We ran DFT-r2SCAN on Nb_i in amorphous Si3N4 (charge: 0, configurational average over supercells) (remark: a learned potential made the glass; an electronic state is unsure; the guest binds to a flaw of the glass in some cells) and found that its Nb Bader charge, initial configuration of migration is 1.48 e, its net spin moment at the initial site of the migration path is 2 Bohr magnetons, its NN distance of Nb (initial state, IS, of the migration path) is 2.17 Å and its host strain energy at the start of the migration path is 4.71 eV.
When the cleavage of CH2C* into CHC* and H* on the Al/Cu-terminated (101) surface of θ-phase CuAl2 is calculated with harmonic transition-state theory on r2SCAN+rVV10//rev-vdW-DF2 (remark: the same calculation in rev-vdW-DF2 missed its lab check on barriers), the log10 of the reverse reaction rate per site in s⁻¹ at unit coverages and 300 °C is 3.8.
When a pair made of a nitrogen-on-oxygen substitution and a silicon-on-aluminum substitution (N_{O}–Si_{Al}) in theta-aluminium oxide (charge +1, spin 1/2, on the Al site with 4 O at a mean 1.77 Å and the O site with 3 Al at a mean 1.79 Å, about C1 symmetry, nucleus: N with 1 Si at 1.72 Å and 2 Al at 1.86 to 1.97 Å, part of the defect and with the most spin) is calculated with DFT-HSE06, the smallest-magnitude principal value of the ¹⁴N hyperfine tensor is -12.8 MHz, the ¹⁴N HFC principal value A_ii (second largest in magnitude) is -13.2 MHz, the A(¹⁴N) principal value (largest in magnitude) is 107 MHz and the core-polarization contribution to the ¹⁴N isotropic hyperfine coupling constant is -39.4 MHz.
We ran DFT-r2SCAN on interstitial O in amorphous In-Ga oxide (In:Ga = 2:1) (at a site where it rests at charge 0 as a peroxide ion, with O bonded to Ga at 2.07 Å, In at 2.31 Å, In at 2.55 Å, and O bonded to In at 2.14 Å, In at 2.19 Å) (remark: a learned potential made the glass; not checked against measurements, and a related check on crystals missed; the RPA puts such levels lower in energy; one site in one model) and found that its (0/2-) thermodynamic transition level below the conduction band edge is 0.70 eV.
When one Ne atom in glassy HfAl2O5 is calculated with PBE0-D3(BJ) on r2SCAN+rVV10 geometries (remark: not checked against measurements; a learned potential made the glass; in some cells the top is approximate, as no saddle converged, or what the saddle joins is unconfirmed, or the barrier is only a lower bound for its path), the permeation energy barrier ΔE_perm (top of the easiest pathway through the glass, with the free gas as zero), median value for 5 cells is 3.07 eV and the median diffusion barrier over 5 cells (highest point on the lowest-barrier path through the glass, relative to the lowest-energy site) is 2.42 eV.
We ran ωB97M-V//ωB97X-D3(BJ) on the gas-phase oxidative addition Ir(CH2CHCH2)(CO)2 + CH4 → IrH(CH2CHCH2)(CH3)(CO)2 (remark: this method missed its lab check on transition metals' reaction enthalpies) and found that its ΔH_rxn at 298 K is 39.1 kJ/mol, its ΔG_r at 1 bar and 100 °C is 93.9 kJ/mol, its ΔG_r at 1 bar and 200 °C is 108.4 kJ/mol, its ΔG_r at 1 bar and 300 °C is 122.6 kJ/mol and its ΔG_r at 1 bar and 400 °C is 136.5 kJ/mol.
When a tin-on-lanthanum substitution (Sn_{La}) in hexagonal lanthanum(III) oxide (M_tot = 0 μ_B at q = -1, M_tot = 1 μ_B at q = -2, metastable state at q = -1) is calculated with HISS (remark: one charge is never the lowest (negative U); the host also self-traps holes; such values missed their lab check), the E_em^vert (h⁺ capture, initial q = -2) is 3.60 eV.
We ran G0W0@ωB97X-D3(BJ)//ωB97X-D3(BJ) on gaseous Mo(CO)5(thf) (name: pentacarbonyl(tetrahydrofuran)molybdenum) (remark: not checked against measurements) and found that its binding energy of occupied level 13, counted from the highest, with levels of like energy grouped is 15.2 eV, its binding energy of occupied level 14, counted from the highest, with levels of like energy grouped is 15.5 eV, its binding energy of occupied level 15, counted from the highest, with levels of like energy grouped is 15.8 eV, its binding energy of occupied level 16, counted from the highest, with levels of like energy grouped is 15.9 eV, its binding energy of occupied level 17, counted from the highest, with levels of like energy grouped is 17.6 eV and its binding energy of occupied level 18, counted from the highest, with levels of like energy grouped is 17.9 eV.
When a pair made of a carbon-on-oxygen substitution and a strontium-on-hafnium substitution (C_{O}–Sr_{Hf}) in ordered Hf0.5Zr0.5O2 [No. 7] (polar orthorhombic phase, Hf and Zr in alternate (001) planes, charge -1, spin 1/2, on the O site with 2 Hf and 1 Zr at a mean 2.11 Å, about C1 symmetry, nucleus: Zr with 7 O at 2.05 to 2.30 Å, 3.55 Å from the atom with the most spin) is calculated with DFT-HSE06 (remark: the isotropic part is numerically unsure by about 3 MHz; the isotropic part lacks core polarization), the zirconium-91 principal hyperfine coupling (smallest in magnitude) is -4.06 MHz, the ⁹¹Zr principal hyperfine coupling constant of intermediate magnitude is -4.35 MHz and the ⁹¹Zr hyperfine interaction tensor eigenvalue of greatest magnitude is -8.05 MHz.
When a pair made of a zinc-on-gallium substitution and an oxygen monovacancy (Zn_{Ga}–V_{O}) in beta-gallia (charge 0, spin 1/2, on the O site with 3 Ga at a mean 1.91 Å and the Ga site with 6 O at a mean 2.00 Å, about C1 symmetry, nucleus: Zn with 5 O at 1.96 to 2.16 Å, part of the defect, 3.38 Å from the atom with the most spin) is calculated with DD-PBE0 on HSE06 geometries (remark: this charge is never the stable one), the ⁶⁷Zn electric quadrupole coupling e²qQ/h is 28.4 MHz and the atomic spin population (Voronoi partitioning) is 0.065 electrons.
When an O atom (bonded to 1 Ga and 2 Zn; 2.87 Å from the defect) at an O vacancy holding two H (charge 0; as two H on metals; the missing O was bonded to 1 Ga and 3 Zn; nearest metals Ga at 1.7 Å, Zn at 2.2 Å, Zn at 2.4 Å, Zn at 2.5 Å and Zn at 3.3 Å) in amorphous Ga-Zn oxide (Ga:Zn = 1:2) is calculated with LAK on r2SCAN geometries (remark: such values missed their lab check; a learned potential made the glass; includes a lasting rearrangement of the glass), the nuclear quadrupole coupling constant C_Q of ¹⁷O is 4.47 MHz.
We ran RPBE//r2SCAN+rVV10 on the reaction Si(SiH3)4(g) → Si(SiH3)3* + SiH3* (dissociative adsorption) at the two atoms of one dimer (bare Si and bare Si) on otherwise H-covered Si(001)-2×1 (2.36 nm² cell) (remark: r2SCAN+rVV10 missed its lab check on barriers) and found that its ΔE‡ relative to the adsorbed reactants is 0.86 eV, its energy of the transition state with respect to the infinitely separated reactants is 1.35 eV, its reverse barrier is 2.59 eV and its effective activation barrier E_eff (maximum height of any state above any preceding state) is 1.35 eV.
When Sn at the coincidence boundary between Ru (0001) and WC-prototype TaN (0001) terminated by N (one solute per 1.01 nm² of interface, lattice-matched at 16:13 surface cells with a 13.9° twist, mismatch strain of 2.2% and 2.2% taken up by TaN) is calculated with DFT-r2SCAN (remark: this method missed its lab check; an idealized interface, with no sites tried inside the TaN; the fracture surfaces are metastable), the Rice-Wang change in cleavage work per impurity atom (negative when embrittling), impurity left on the TaN side of the cleaved interface is -1.68 eV and the change in ideal work of separation per unit area on solute segregation, solute remaining on the TaN surface is -0.27 J/m^2.
When atomic Cl on the Mo/Si-terminated tetragonal MoSi2(110) surface (Cl at 1.9 at./nm², strongest binding site) is calculated with rev-vdW-DF2, the Cl vibrational frequency (lowest of three modes, frozen lattice) is 41 cm-1, the Cl vib. freq. (fixed host, 2nd highest of 3 modes) is 62 cm-1 and the vibrational wavenumber of Cl in the frozen host (highest of its three modes) is 273 cm-1.
We ran rev-vdW-DF2 on an ordered monolayer of the silanetriol C6H3F5O3Si (O-H* + R-Si(OH)3 → O-Si(OH)2R* + H2O, R = pentafluorophenyl) on α-quartz SiO2(0001) slab with a geminal hydroxyl coverage of 9.7 OH/nm² (remark: not checked against measurements; the silanes aren't cross-linked; a small difference, which magnifies errors; at one density or more, includes a rearrangement of the surface) and found that its reaction energy ΔE_r per molecule inserted into the monolayer (from 2.44 to 3.25 molecules/nm², negative if downhill) is -0.1 eV.
We ran PBEsol on r2SCAN+rVV10 geometries on a shorted FeCAP made of (001)-oriented Pca21 Hf0.5Zr0.5O2 and (111)-oriented, titanium-terminated TiN electrodes (8 cation planes thick, ordered alloy, rock-salt TiN strained to fit the film, abrupt single-domain model, polarization counted from cubic fluorite, with Y in place of all the outermost cations and 1/2 O removed for each outermost cation at its top interface, at the top electrode) (remark: the same calculation in r2SCAN+rVV10 missed its lab check; includes any change in the interface's bonding) and found that its change in electron barrier height on polarisation reversal (pointing away from the electrode minus towards it) is 1.17 eV.